Calculated properties

## Au₂Ag₇ intermetallic [P-62m]
EAM (force field) results
lowest Γ-point phonon frequency excluding acoustic modes (imaginary reported as negative): 22.52 cm-1

## CaLaInGa [F-43m]
MACE-MPA-0 (machine-learned potential) results
lowest Γ-point phonon frequency excluding acoustic modes (imaginary reported as negative): 76.51 cm-1

## mercury zinc telluride (Hg₂ZnTe₃) [Cc]
Stillinger-Weber (force field) results
lowest Γ-point phonon frequency excluding acoustic modes (imaginary reported as negative): 42.42 cm-1

## ordered AlP₀.₈As₀.₂ [Cm]
GGA-PBEsol results
lowest Γ-point phonon frequency excluding acoustic modes (imaginary reported as negative): 92.27 cm-1

## AgCu₆ intermetallic [R-3]
PET-MAD-S 1.6 (machine-learned potential) results
lowest Γ-point phonon frequency excluding acoustic modes (imaginary reported as negative): 113.5 cm-1

## Sc2CrC2 [C2/m]
GGA-PBEsol results
lowest Γ-point phonon frequency excluding acoustic modes (imaginary reported as negative): 170.1 cm-1

## potassium thallium bromide (KTl₂Br₃) [Immm]
PET-OMat-S (machine-learned potential) results
lowest Γ-point phonon frequency excluding acoustic modes (imaginary reported as negative): 28.03 cm-1

## chromium palladium carbide (Cr₂Pd₂C) [R-3m]
GGA-PBEsol results
lowest Γ-point phonon frequency excluding acoustic modes (imaginary reported as negative): 78.81 cm-1

## TiMn₂Pt₃ intermetallic [Cmmm]
r²SCAN results
remark: not the ground state; doubtful
lowest Γ-point phonon frequency excluding acoustic modes (imaginary reported as negative): 73.78 cm-1

## hafnium cobalt germanide (HfCo₄Ge₆) [I-42m]
GGA-PBEsol results
lowest Γ-point phonon frequency excluding acoustic modes (imaginary reported as negative): 83.85 cm-1

## MnFe₃Co₃ intermetallic [R3m]
MEAM (force field) results
lowest Γ-point phonon frequency excluding acoustic modes (imaginary reported as negative): 52.29 cm-1

## ScPdAuZn intermetallic [F-43m]
PET-OMAD-S (machine-learned potential) results
lowest Γ-point phonon frequency excluding acoustic modes (imaginary reported as negative): 83.89 cm-1

## TiNiAl₂ intermetallic [P3m1]
GGA-PBEsol results
lowest Γ-point phonon frequency excluding acoustic modes (imaginary reported as negative): 97.92 cm-1

## CsAuTeSe₂ [C2/c]
GGA-PBEsol results
lowest Γ-point phonon frequency excluding acoustic modes (imaginary reported as negative): 16.21 cm-1

## V3Rh2Pt [P4/mmm]
PET-MAD-S 1.6 (machine-learned potential) results
lowest Γ-point phonon frequency excluding acoustic modes (imaginary reported as negative): 75.41 cm-1

## lutetium yttrium oxide (LuYO₄) [Cm]
GGA-PBEsol results
lowest Γ-point phonon frequency excluding acoustic modes (imaginary reported as negative): 120.2 cm-1